HSE06 on r²SCAN+rVV10 geometries predicts that a substrate-free Hf0.5Zr0.5O2 film with a thickness of 6 cation layers, cut parallel to the (001) plane of the polar Pca21 crystal (polar axis c, Hf and Zr in alternate planes, with 3 H2O taken up on each face per 26 Å² cell, faces named by its polarization as cut) (remark: not checked against measurements; the film left that phase as it relaxed, and what it became depends on the search; some molecules are loosely bound and turn easily; sensitive to the arrangement of H; the k-mesh can miss a band edge) has an ionisation energy (polarization's negative face) of 5.77 eV, an electron affinity (polarization's positive face) of 1.69 eV and a theoretical band gap (counting any surface states) of 4.96 eV.
r²SCAN+rVV10 gives a substrate-free HfO2 film with a thickness of 8 cation layers, cut parallel to the (011) plane of the polar Pca21 crystal (polar axis c, with 4 H2O taken up on each face and 1 × (H⁺ taken off on the positive face and H⁺ added on the negative face) per 37 Å² cell) (remark: the same calculation in HSE06 missed its lab check; some molecules are loosely bound and turn easily; sensitive to the arrangement of H; the k-mesh can miss a band edge) an ionisation energy (from the bulk band edge, polarization's negative face) of 6.30 eV.